tetragonal ordered Y4Sn0.5Ge2.5 (space group I-4) by r²SCAN → elastic stiffness C11 146 GPa, elastic stiffness C12 29.4 GPa, elastic stiffness C13 30.5 GPa, elastic stiffness C33 152 GPa, elastic stiffness C44 37.4 GPa, elastic stiffness C66 33.4 GPa
Pt2SbS6 (space group C2/m) by r²SCAN+rVV10 → centroid of the occupied S 3p PDOS (EF = 0) -4.25 eV
monoclinic K2AuU2Se6 (space group C2/m) by r²SCAN+rVV10 → b-axis hole effective mass 1.6 m_0, hole mass 2° off the a-axis 5.7 m_0
hexagonal Ti6AgSb2 (space group P-62m) by r²SCAN → Ti 3d orbital occupancy per atom 3.0, centroid of the occupied Ti 3d PDOS (EF = 0) -1.32 eV, Ag 4d orbital occupancy per atom 9.6, centroid of the occupied Ag 4d PDOS (EF = 0) -6.05 eV, Sb 5s orbital occupancy per atom 1.5, centroid of the occupied Sb 5s PDOS (EF = 0) -10.45 eV
monoclinic Cu2CdGeSeS3 (space group Cm) by r²SCAN → elastic stiffness C46 -0.2 GPa
orthorhombic K2As3 (space group Fmmm) by r²SCAN with spin–orbit coupling → magnitude of the valence-band spin splitting 0.00 meV, α (VB spin splitting) 0.00 eV Å, SOC-induced conduction-band spin splitting 0.00 meV, conduction-band spin-splitting constant α 0.00 eV Å
monoclinic Ca3V5O12 (space group C2/c) by r²SCAN+U → effective density of states in the valence band at room temperature 2.1e+20 cm^-3, energy offset ΔE to the next same-spin valence band 0.00 eV, energy spacing ΔE between the α- and β-spin valence-band tops 2.92 eV
EuAu2(SO4)4 (space group C2/m) by r²SCAN → N_5d(EF) of Eu in states/(eV·Eu atom) 0.019, N_4f(EF) of Eu in states/(eV·Eu atom) 3.55, N_5d(EF) of Au in states/(eV·Au atom) 0.70, N_3p(EF) of S in states/(eV·S atom) 0.014, N_2p(EF) of O in states/(eV·O atom) 0.11
Ti2CdC MAX phase by r²SCAN → formation enthalpy -0.63 eV/atom
orthorhombic Nb5MnRu6 (space group Immm) by r²SCAN → formation enthalpy -0.29 eV/atom
Li10PbSi2O10 (space group C2/m) by HSE → calculated direct gap Eg^dir 4.01 eV, calculated band gap in the presence of spin-orbit coupling 3.87 eV, calculated minimum vertical band gap in the presence of SOC 3.87 eV
Mg6Pd10Ag (space group P-31m) by r²SCAN → bare intraband plasma frequency ħω_p 5.03 eV, smallest principal Drude plasma energy ħω_p 4.62 eV, lowest plasmon energy 6.94 eV, LSPR quality factor −ε′/ε″ (λ = 633 nm) 0.53, solar absorptance of an opaque sample 34 %, T_vis of a 10 nm film 31 %
YSc2Zn2 (space group P4/mbm) by r²SCAN → volume 21.7 Å³/atom
tetragonal Sr6Bi3O2 (space group I4/mmm) by r²SCAN+rVV10 → reflectivity (450 nm) 25 %, reflectivity (550 nm) 23 %, reflectivity (633 nm) 18 %, reflectivity (650 nm) 17 %
tetragonal La2Cu4Ga3Ge (space group P-4m2) by r²SCAN → lightness (L*) 78, redness (a*) 1, b* value 4, C* 4
orthorhombic Rb2CoPd2S4 (space group Fmmm) by r²SCAN+rVV10 → electron density-of-states effective mass 2.2 m_0, effective conduction band density of states (300 K) 8.3e+19 cm^-3, energy offset of the next same-spin conduction band 0.08 eV, hole effective mass 24 m_0, hole DOS mass mdh 12 m_0, effective density of states in the valence band at room temperature 1e+21 cm^-3
tetragonal TiNi6Pd (space group P4/mmm) by r²SCAN → absolute value of the nuclear quadrupole coupling constant of palladium 0.744 MHz, highest Pd NQR frequency 0.223 MHz
orthorhombic Bi12FeO20 (space group I222) by r²SCAN+U → mean atoms-in-molecules (AIM) basin volume for Bi 19.9 Å^3, mean atoms-in-molecules (AIM) basin volume for Fe 8.8 Å^3, mean atoms-in-molecules (AIM) basin volume for O 14.2 Å^3
orthorhombic Sr5Al2Sb6 (space group Pnma) by HSE → calculated energy band gap 1.28 eV
tetragonal Ti5Co4Ir (space group P4/mmm) by r²SCAN → mean atoms-in-molecules (AIM) basin volume for Ti 9.7 Å^3, mean atoms-in-molecules (AIM) basin volume for Co 16.7 Å^3, mean atoms-in-molecules (AIM) basin volume for Ir 21.3 Å^3
Na2AgYF6 (space group P21/c) by r²SCAN shifted to the HSE06 gap → refractive index at 589 nm for light polarized along b 1.46, refractive index n for 589 nm light polarised almost normal to the a–b plane 1.46, refractive index n at 3° from [100] (λ = 589 nm) 1.47
monoclinic YAgTe2 (space group P21/c) by r²SCAN+rVV10 → me* along b 0.58 m_0, effective mass of electrons at an angle of 12° to the crystallographic c axis 0.65 m_0, effective mass of conduction electrons along a direction inclined 12° to the reciprocal lattice vector a* 1.1 m_0
Sc3Ni2In (space group P4/mmm) by r²SCAN → reflectivity (450 nm) 41 %, reflectivity (550 nm) 41 %, reflectivity (633 nm) 40 %, reflectivity (650 nm) 41 %
trigonal NaRaRhF6 (space group P312) by r²SCAN with spin–orbit coupling → r2SCAN+SOC band gap 2.63 eV